Calculated properties

At the DFT-HSE06 level, a hafnium dopant on a silicon site in 3C-silicon carbide in F-43m shows a nearest-neighbor Hf-C distance (charge state 0) of 2.09 Å and a magnitude of the Hf displacement from its lattice site for defect charge 0 of 0.01 Å.